When the reaction Hf(NMe2)4 → HfC8H24N4(H)* (in which the surface's O-H bond parts, with what it took from the surface in brackets; Hf(NMe2)4 = tetrakis(dimethylamido)hafnium) at a full inhibitor layer of butanoic acid (bound by nPrCOOH + OH* → C4H7O2* + H2O; 5.0 per nm²), less one molecule per cell, on amorphous HfO$_{2}$ surface bearing 6.7 OH groups per nm² (surface cell area 1.19 nm²) is calculated with optB88-vdW//r2SCAN+rVV10 (remark: not checked against measurements; a product has no bond to the surface, and might desorb; one patch of a glass that a learned potential made), the reaction energy to the adsorbed products, relative to the separated reactants is -0.44 eV.